First-principles data

We ran a search for surface states (r2SCAN+rVV10) on alpha-Cu₂BaSe₂ (remark: may differ on a face or cut of like energy) and found that its calculated energy depth to which empty surface states extend into the bandgap is 0.00 eV, its calculated intrusion of filled surface bands into the bulk gap is 0.00 eV and its calculated portion of the bandgap spanned by surface states is 0.00 eV. When corundum-type indium oxide is calculated with a search for surface states (r2SCAN) (remark: may differ on a face or cut of like energy), the calculated energy depth to which empty surface states extend into the bandgap is 0.00 eV, the calculated intrusion of filled surface bands into the bulk gap is 0.36 eV and the calculated portion of the bandgap spanned by surface states is 0.36 eV.